compound; space group; system; functional; remark; result
TiVSi4; Amm2; -; DFT (PBE); -; "lattice constant a 3.569 Å; lattice constant b 3.482 Å; lattice constant c 13.25 Å"
(10-10)-oriented SnGe surface; P63mc; 11.1 Å layer with hydrogen surface passivation; DFT-LDA; -; electron affinity 4.00 eV
GdRuPdSi2; I-4m2; -; r2SCAN meta-GGA; doubtful: it includes the strain energy of another functional's geometry; energy of formation -0.93 eV/atom
cristobalite-like BPO4; -; -; DFT (PBEsol); -; "calculated widest gap near the Fermi level 7.335 eV; calculated gap between filled and empty levels 7.335 eV"
TiSSe; -; Sb_{S} in a sheet, substituted fraction x = 1/12; DFT (PBEsol); doubtful; work function 5.46 eV
AgPdZn2; P2/m; -; DFT (PBE); -; volume 15.5 Å³/atom
ZrSnS2Se2; P2/m; two-dimensional (2D) nanosheet, number of layers: 1; DFT-LDA; -; energy of formation -0.86 eV/atom
MgSiO3; R3c; neutral V_{Si}, supercell of 40 atoms; r2SCAN meta-GGA; -; "net spin moment of the cell 3.999 μB; largest spin moment on one atom 0.480 μB"
Li2MgBi; P4/mmm; -; r2SCAN meta-GGA; -; "elastic constant C33 62.00 GPa; elastic constant C44 24.22 GPa; Poisson's ratio (Hill average) 0.160; longitudinal speed of sound in a polycrystal 3.823 km/s; transverse speed of sound in a polycrystal 2.432 km/s; elastic Debye temperature 288.8 K"
(100)-oriented Sc5InN6 surface; C2/m; 4.8 Å thick layer; PET-MAD-S 1.6 (machine-learned potential); -; surface energy 3.29 J/m2
InGaAl2O6; R3; -; SevenNet-l3i5+D3(BJ) (machine-learned potential); -; "shear modulus (Hill average) 103.7 GPa; Young's modulus (Hill average) 265.3 GPa; highest zone-centre vibration of the computed cell 698.9 cm⁻¹; energy of mixing from GaAlO3 and InAlO3 in the R3c structure 16.11 meV/atom; Poisson's ratio (Hill average) 0.279; longitudinal speed of sound in a polycrystal 7.734 km/s"
GeSi3; R3m; -; HSE06 hybrid DFT; -; calculated band gap 1.09 eV
CsLi2Cl3; Cmcm; Cd_{Li}, substituted fraction x = 1/8; SevenNet-0 (machine-learned potential); doubtful: it relaxed to a cell whose proportions differ from the given one's by over 8%; substitution energy 2.39 eV
InGaS2; R3m; two-dimensional (2D) nanosheet, number of layers: 1; PBE+D3(BJ); doubtful; ionization energy 6.21 eV
tetragonal SnP; -; -; DFT (PBE); -; volume 22.8 Å³/atom
(100)-oriented Ga4AlAs5 surface; I-4; 18.2 Å thick layer; DFT (PBE); -; "mean distance to the nearest neighbour 2.504 Å; distance between the film's outermost nuclei 18.06 Å; shortest distance between two atoms 2.459 Å"
Co2NiSi6; P-3m1; -; DFT (PBE); -; density of states within about 0.2 eV of the Fermi level 0.234 states/eV per atom
Ba2ZrSnO6; Fm-3m; -; DFT (PBE); -; lattice constant a 8.417 Å
PbGeO3; R-3c; neutral V_{O}, 40-atom supercell, referenced to the pure elements; DFT (PBEsol); -; defect formation energy 3.05 eV
ZrTiTe4; P2/m; two-dimensional (2D) nanosheet, number of layers: 1; PET-OMat-S (machine-learned potential); doubtful: it includes the strain energy of another functional's geometry; energy of formation -0.78 eV/atom
(11-20)-oriented Mg4S2SeTe surface; P3m1; 10.5 Å thick layer; DFT (PBE); -; calculated smallest direct gap 2.294 eV
GeSb2STe3; R3m; Au_{Ge}, substituted fraction x = 1/4; DFT-LDA; doubtful: it includes the strain energy of another functional's geometry; substitution energy 0.62 eV
Ta2HfNbCo6Ga2; P3m1; -; DFT (PBEsol); -; density of states within about 0.4 eV of the Fermi level 1.245 states/eV per atom
Na3HfF8; Cmcm; neutral H_{i}, 24-atom supercell, referenced to the pure elements; DFT (PBE); -; defect formation energy -3.82 eV